{"formula": "tetragonal LaYGeMoO8", "sg": "I-4, No. 82", "xc": "r2SCAN+D3(BJ)", "remark": "doubtful: the cell and its end members may not have kept one structure", "mixing energy relative to La2GeMoO8 and Y2GeMoO8 in the I-4 structure [meV per atom]": 13.80}